{"formula": "Mg3S2Se", "sg": "P3m1", "case": "S-site Te (Te_S) (site 2 of 2), sublattice concentration 1/8", "xc": "PBE0@PBE", "theoretical max. energy gap near E_F [eV]": 4.165, "theoretical HOMO-LUMO gap [eV]": 4.165}
{"formula": "MoWTi2Si4", "sg": "Pmm2", "xc": "r2SCAN meta-GGA", "average DOS within approximately ±0.4 eV of the Fermi level [states/eV per atom]": 0.403}
{"formula": "In2NCl", "sg": "Pmn21", "xc": "HSE06@PBE", "theoretical bandgap [eV]": 1.83}
{"formula": "MgCd2Zn3O6", "sg": "P3m1", "case": "Ag substituting for Zn (site 2 of 3), 1 in 9", "xc": "GGA-PBE", "substitutional energy [eV]": 3.54}
{"formula": "In3GaN4", "sg": "Pm", "case": "Pb substituting for In (site 3 of 3), 8.33% Pb", "xc": "GGA-PBE", "unit-cell parameter a [angstrom]": 5.691, "b [angstrom]": 3.491, "unit-cell parameter c [angstrom]": 6.069, "mean dopant–neighbour distance over the 4 closest atoms [angstrom]": 2.239, "change in average atomic volume [%]": 1.418}
{"formula": "PtIrSi2", "sg": "P21/m", "xc": "GGA-PBE", "unit-cell parameter a [angstrom]": 5.472, "b [angstrom]": 3.582, "unit-cell parameter c [angstrom]": 6.095}
{"formula": "Zr3Hf2N5", "sg": "C2/m", "case": "neutral native N interstitial (N_i), 30-atom supercell", "xc": "GGA-PBE", "average DOS within approximately ±0.4 eV of the Fermi level [states/eV per atom]": 0.284}
{"formula": "(11-20)-oriented InTlLi5 surface", "sg": "R3m", "case": "t_film = 4.6 Å", "xc": "DFT-LDA", "mean NN distance [angstrom]": 2.716, "geometric slab thickness excluding atomic radii [angstrom]": 2.767, "smallest interatomic separation [angstrom]": 2.686}
{"formula": "InScY2N4", "sg": "C2/m", "case": "In-site Sn (Sn_In), sublattice concentration 1/4", "xc": "PET-OMAD-S (machine-learned potential)", "substitutional energy [eV]": 0.26}
{"formula": "Sb2Se2Te", "sg": "R3m", "case": "freestanding sheet, N = 3 layers", "xc": "DFT-LDA", "remark": "doubtful", "E_vac − E_CBM [eV]": 5.34}
{"formula": "wurtzite GaAs", "sg": "P63mc", "case": "(10-10) surface, 3.5 Å film", "xc": "DFT-LDA", "ionisation energy [eV]": 5.35, "measured": "GaAs (F-43m): ionisation energy = 5.5 eV (sum of gap and electron affinity)"}
{"formula": "CuSnO2", "sg": "Cm", "case": "freestanding sheet, thickness 1 layer", "xc": "PBE+rVV10L", "WF [eV]": 4.42}